Calculated properties

aqueous cleavage of the Si-O bond of Si(OSi(OH)3)2(OH)-OSi(OH)3 (a cluster model of SiO2) by acid hydrolysis with H3O⁺, 3 added explicit waters, c(etchant) = 1 mol/L, along the associative path; LC-ωPBE-D3(BJ)/SMD//B3LYP-D4 (remark: this method missed its lab check; probably too high, as the hydronium must stay beside the bond); largest free energy barrier at 25 °C measured from the reactants or any preceding minimum 97.6 kJ mol⁻¹; log10 of the pseudo-first-order Eyring rate constant per bond in s⁻¹ at 25 °C and 1 mol/L etchant -4.3
amorphous Ta2O5 with 4.7 OH/nm², reaction O-H* + Hf(OiPr)4 → O-Hf(OiPr)3* + iPrOH (Hf(OiPr)4 = tetraisopropoxohafnium), 1.27 nm² surface unit cell, gas-phase pressure of 10 Pa; transition-state theory on HSE06-D3(BJ)//r2SCAN+rVV10 (remark: r2SCAN+rVV10 missed its lab check on sticking probabilities; an upper limit; no saddle was found; one patch of a glass that a learned potential made; the path is probably at a poor site; the slab has a lower form); log10 of the fraction of impinging molecules that react at 250 °C 0.0
scission of the Si-N bond of Si(NHSiH3)(NH2)2-NHSiH3 (a Si3N4 model cluster) by HF2⁻ in aqueous solution, 3 added explicit waters, c(etchant) = 1 mol/L, along the associative path; ωB97M-V/C-PCM//B3LYP-D4 (remark: this method missed its lab check; the change with temperature is unreliable; probably overstates the barrier, as another protonated group would leave first; ωB97M-V's Si-N barriers are far below those from measured etch rates); log10 of the pseudo-first-order Eyring rate constant per bond in s⁻¹ at 80 °C and 1 mol/L etchant 3.5
clean MgO(100), etch step CHF3(g) → CHF2 (on 1 Mg and 1 O) + F (on 1 Mg) (CHF3 breaking its C-F bond), 1.41 nm² supercell; transition-state theory on HSE06-D3(BJ)//r2SCAN+rVV10 (remark: not checked against measurements); log10 of the reaction rate per free site in s⁻¹ from the gas phase at 1 Torr and 25 °C -39.9; log10 of the reaction rate per free site in s⁻¹ from the gas phase at 1 Torr and 250 °C -21.9; log10 of the reaction rate per free site in s⁻¹ from the gas phase at 1 Torr and 600 °C -12.2; log base 10 of the per-second reaction rate constant of the adsorbed species at 25 °C -33.7; log base 10 of the per-second reaction rate constant of the adsorbed species at 250 °C -13.9; log base 10 of the per-second reaction rate constant of the adsorbed species at 600 °C -3.2